When the reaction [C6H6N]* + Hf(MeCp)2Me2 → Me* + [C6H6N]Hf(MeCp)2Me (Hf(MeCp)2Me2 = dimethylbis(methylcyclopentadienyl)hafnium) at a full inhibitor layer of aniline (bound by aniline → C6H6N* + ½ H2; 5.4 per nm²) on clean Cu(111) surface (supercell area of 1.48 nm²) is calculated with r2SCAN+rVV10 (remark: a surface atom is drawn up, over an unknown barrier; an inhibitor lifts off the surface, over an unknown barrier; an unconfirmed saddle), the Bader partial charge on the reacting Cu atom in the transition-state structure is 0.36 e, the Bader partial charge on the reacting N atom in the transition-state structure is -1.23 e, the Bader partial charge on the reacting Hf atom in the transition-state structure is 2.09 e and the Bader partial charge on the reacting C atom in the transition-state structure is -0.29 e.